DFT results

| Crystal | Symmetry | Functional | Result |
|---|---|---|---|
| AgRb5O2Te | P4/mmm | MACE-MPA-0 (machine-learned potential) | Hill shear modulus 8.79 GPa; E_Hill 22.97 GPa; c11 34.38 GPa; c12 8.56 GPa; c13 12.73 GPa; c33 44.24 GPa |
| Mn3Cu2Ag3 | Immm | PET-OMat-S (machine-learned potential) | Hill shear modulus 36.56 GPa; E_Hill 97.74 GPa; Poisson's ratio from the Hill-averaged bulk and shear moduli 0.337; polycrystalline longitudinal sound velocity 4.208 km/s; transverse sound velocity vt of the polycrystalline aggregate 2.088 km/s; Debye temperature ΘD from the average sound velocity 281.4 K |
| HgHO | C2/m | rev-vdW-DF2 | Hill shear modulus 8.43 GPa; E_Hill 22.97 GPa; Poisson's ratio from the Hill-averaged bulk and shear moduli 0.362 |
| W3Ta2N5 | Amm2 | PET-OMat-S (machine-learned potential) | Hill shear modulus 164.0 GPa; E_Hill 425.6 GPa; Poisson's ratio from the Hill-averaged bulk and shear moduli 0.297; polycrystalline longitudinal sound velocity 6.079 km/s; transverse sound velocity vt of the polycrystalline aggregate 3.265 km/s; Debye temperature ΘD from the average sound velocity 493.9 K |
| NiMnCsCl6 | P312 | MACE-MPA-0 (machine-learned potential) | Hill shear modulus 6.44 GPa; E_Hill 17.25 GPa; c11 33.61 GPa; c12 20.45 GPa; c13 8.67 GPa; c33 24.68 GPa |
| In3Au3Ni4 | P2/m | MACE-MPA-0 (machine-learned potential) | Hill shear modulus 31.07 GPa; E_Hill 84.52 GPa; Poisson's ratio from the Hill-averaged bulk and shear moduli 0.360; polycrystalline longitudinal sound velocity 3.550 km/s; transverse sound velocity vt of the polycrystalline aggregate 1.661 km/s; Debye temperature ΘD from the average sound velocity 215.4 K |
| Ga4As3Bi | P-43m | r²SCAN | Hill shear modulus 36.76 GPa; E_Hill 91.67 GPa; c11 94.87 GPa; c12 43.10 GPa; c44 46.50 GPa; Poisson's ratio from the Hill-averaged bulk and shear moduli 0.247 |
| Ni9Fe2Co | P4/mmm | MACE-MPA-0 (machine-learned potential) | Hill shear modulus 104.5 GPa; E_Hill 269.4 GPa; c11 307.8 GPa; c12 166.8 GPa; c13 166.2 GPa; c33 307.0 GPa |
| IrBaK2O4 | I-4m2 | MACE-MPA-0 (machine-learned potential) | Hill shear modulus 22.84 GPa; E_Hill 59.61 GPa; Poisson's ratio from the Hill-averaged bulk and shear moduli 0.305; polycrystalline longitudinal sound velocity 3.890 km/s; transverse sound velocity vt of the polycrystalline aggregate 2.060 km/s; Debye temperature ΘD from the average sound velocity 260.6 K |
| Os2As2TeSe | P-1 | PET-OMat-S (machine-learned potential) | Hill shear modulus 83.00 GPa; E_Hill 205.5 GPa; Poisson's ratio from the Hill-averaged bulk and shear moduli 0.238; polycrystalline longitudinal sound velocity 4.809 km/s; transverse sound velocity vt of the polycrystalline aggregate 2.820 km/s; Debye temperature ΘD from the average sound velocity 345.6 K |
| ZnPbSe2 | Pmmn | LDA | Hill shear modulus 18.03 GPa; E_Hill 47.69 GPa; Poisson's ratio from the Hill-averaged bulk and shear moduli 0.323 |
| ZnCu2Ag6 | Fmmm | PET-OMat-S (machine-learned potential) | Hill shear modulus 23.84 GPa; E_Hill 66.11 GPa; Poisson's ratio from the Hill-averaged bulk and shear moduli 0.387; polycrystalline longitudinal sound velocity 3.659 km/s; transverse sound velocity vt of the polycrystalline aggregate 1.574 km/s; Debye temperature ΘD from the average sound velocity 209.7 K |